We ran HSE on monoclinic aluminum orthoniobate ([100], [010] shear strain component = +3%) and found that its calculated smallest direct gap is 5.463 eV, its energy relative to the unstrained cell is 2.171 meV/atom and its shear stress is 1.988 GPa.
We ran mTASK on LuAgO2 (P63/mmc) ([0001], [1-100] shear strain component = +3.38%) and found that its calculated smallest direct gap is 3.561 eV.
When MgCd2Te3 (Cm) (at the lattice parameters of MgZn2Te3) is calculated with LMBJ, the calculated smallest direct gap is 2.706 eV.
When Sr2Ge3Se8 (C2/m) (P = 1 GPa) is calculated with HSE, the calculated smallest direct gap is 0.574 eV.
When C10H10Cl2CdN6O2 (P-1) is calculated with OFR2, the calculated smallest direct gap is 2.559 eV.
When BeCd6S7 (R3m) is calculated with GGA-PBEsol, the calculated smallest direct gap is 1.166 eV.
When ordered MoS0.25Se0.75Te (Cm) (P = 8 GPa) is calculated with PBE0@PBE, the calculated smallest direct gap is 1.988 eV.
When C5FeO5 (C2/c) (P = 8 GPa) is calculated with rVV10, the calculated smallest direct gap is 3.166 eV.
We ran r²SCAN on Cu3TaS3Te (R3m) (uniaxial [1-100] strain of +2%) and found that its calculated smallest direct gap is 2.310 eV.
We ran HSE06+D3 on C6H8B2O4 (P-1) (+2.4% biaxial strain in (010), no Poisson relaxation) and found that its calculated smallest direct gap is 4.516 eV, its energy relative to the unstrained cell is 1.748 meV/atom and its mean in-plane stress, positive in tension is 1.661 GPa.
We ran revTPSS on Ba2AgSbO6 (I4/m) (uniaxial [001] strain of +2.4%) and found that its calculated smallest direct gap is 1.200 eV.
When Ba3ZnTaNbO9 (P3m1) (at the lattice parameters of Sr3ZnTaNbO9) is calculated with r²SCAN, the calculated smallest direct gap is 3.799 eV.